Simulation summary

monoclinic Li5SbO5 in C2/m, #12, +3% uniaxial strain along [001], other dimensions held
functional: PET-OMat-S (machine-learned potential)
strain energy per atom: 5.302 meV atom⁻¹
longitudinal stress in uniaxial tension (+) or compression (−): 5.494 GPa

rhombohedral Cd5STe4 in R3m, #160, +0.8% uniaxial strain along [11-20]
functional: Stillinger-Weber (force field)
strain energy per atom: 0.380 meV atom⁻¹
longitudinal stress in uniaxial tension (+) or compression (−): 0.477 GPa

tetragonal FeNi3 in I4/mmm, #139, -1.2% biaxial strain in the (001) plane
functional: CHGNet 0.3.0 (machine-learned potential)
strain energy per atom: 1.328 meV atom⁻¹
avg. in-plane stress (+ = tension): -1.482 GPa